Computed values

When Ba2Ru2AsPF2 (Imma) is calculated with optB88-vdW (remark: doubtful: it includes the strain energy of another functional's geometry), the energy of mixing from BaRuPF and BaRuAsF in the P4/nmm structure is -0.514 meV/atom.